DFT results

* Cu4ZrSnO6 (space group Cm): DFT (r2SCAN) mean bond length between the O site and its 4 nearest neighbours 2.052 Å